Simulation summary

Calculations on the (110) face of Cu (copper) (film thickness 6.3 Å) with EAM (force field) yield a surface energy of 1.4 J/m². When Cu (Fm-3m) is measured, the mean surface energy is 1.67 J/m².
Calculations on the (001) face of TiSi2-type titanium digermanide (film thickness 10.9 Å) with DFT-LDA (remark: doubtful: it includes the strain energy of another functional's geometry) yield a surface energy of 1.9 J/m².
With PET-OMat-S (machine-learned potential), we obtain for the (010) surface of PtPdSi2 (space group Pmc21) (12.0 Å film) a surface energy of 1.8 J/m².
With r2SCAN meta-GGA, we obtain for the (101̄0) face of 1T-palladium ditelluride (film thickness 14.2 Å) (remark: doubtful: it includes the strain energy of another functional's geometry) a surface energy of 0.4 J/m².
Calculations on the (010) face of Hf₄CN (space group No. 65) (film thickness 11.4 Å) with PET-OMat-S (machine-learned potential) yield a surface energy of 1.8 J/m².
With DFT (PBEsol), we obtain for the (010) face of FeB-type YNi (film thickness 6.1 Å) a surface energy of 1.4 J/m².
Calculations on the (001) face of Pd (palladium) (film thickness 7.8 Å) with r2SCAN+SOC yield a surface energy of 1.7 J/m². In the lab, Pd (fcc, Fm-3m) shows a mean surface energy of 2.1 J/m².
With SevenNet-0 (machine-learned potential), we obtain for the (010) surface of Fe4Ni (space group Fmmm) (8.0 Å film) a surface energy of 1.5 J/m².